crystal & space group & method & remark & result \\
\hline
ZnMgSi₂SbP₃ & #1 & r2SCAN & - & hole mass (harmonic mean over directions) 0.278 m_e; energy of mixing from MgZnSi2P4 and MgZnSi2Sb4 in the I-4 structure 38.47 meV/atom \\
Li2BaSe2 & I4/mmm & SCAN+rVV10 & - & hole mass (harmonic mean over directions) 0.640 m_e \\
NbTaCaO₆ & #8 & rMGGAC & doubtful & hole mass (harmonic mean over directions) 1.467 m_e \\
KRb₂TeH & #123 & r²SCAN+D3(BJ)-ATM & - & hole mass (harmonic mean over directions) 0.809 m_e \\
Y₃CuN₂S₂ & #115 & PBEsol & - & hole mass (harmonic mean over directions) 0.878 m_e; shear modulus (Hill average) 9.17 GPa; Young's modulus (Hill average) 26.59 GPa; elastic constant C11 133.1 GPa; elastic constant C12 70.65 GPa \\
Li₄OI₂ & #139 & LDA & - & hole mass (harmonic mean over directions) 0.729 m_e; shear modulus (Hill average) 19.91 GPa; Young's modulus (Hill average) 48.47 GPa; elastic constant C11 72.33 GPa; elastic constant C12 21.11 GPa \\
IrPbNaH₆ & #216 & vdW-DF-cx & doubtful & hole mass (harmonic mean over directions) 2.400 m_e \\
ordered Hg₀.₇₅Mg₀.₂₅S & #215 & optB86b-vdW & - & hole mass (harmonic mean over directions) 0.163 m_e \\
Li2AlBSe4 & I-4 & r2SCAN & - & hole mass (harmonic mean over directions) 0.479 m_e \\
PbCa₂Cl₆ & #12 & rVV10 & - & hole mass (harmonic mean over directions) 1.833 m_e; shear modulus (Hill average) 9.30 GPa; Young's modulus (Hill average) 25.19 GPa; Poisson's ratio (Hill average) 0.354 \\
AlCuSeTe & #9 & LDA & - & hole mass (harmonic mean over directions) 0.261 m_e \\
MgCaSe₂ & #166 & LMBJ & - & hole mass (harmonic mean over directions) 0.519 m_e \\
Ti₄Sc₂O₁₁ & #12 & PBEsol & - & hole mass (harmonic mean over directions) 2.131 m_e; shear modulus (Hill average) 57.93 GPa; Young's modulus (Hill average) 155.5 GPa; Poisson's ratio (Hill average) 0.342; longitudinal speed of sound in a polycrystal 7.944 km/s \\
BaSrMgMoO6 & F-43m & EV93 & doubtful & hole mass (harmonic mean over directions) 1.573 m_e \\
GaAlRbCsS₄ & #5 & r2SCAN & - & hole mass (harmonic mean over directions) 1.952 m_e; highest zone-centre vibration of the computed cell 476.4 cm⁻¹; energy of mixing from CsRbAl2S4 and CsRbGa2S4 in the C2 structure 1.351 meV/atom \\
LaScCu2O4 & P-3m1 & AM05 & doubtful & hole mass (harmonic mean over directions) 1.504 m_e \\